* Pd5CuAu4 [P4/mmm]: DFT (r2SCAN) unscreened Drude ħω_p 6.36 eV, minimum unscreened ħω_p over polarizations 5.69 eV, plasmonic quality factor −ε1/ε2 at 633 nm 0.47, αs (opaque sample) 34 %, daylight transmittance of a 10 nm film 29 %, width of the hyperbolic region 0.00 eV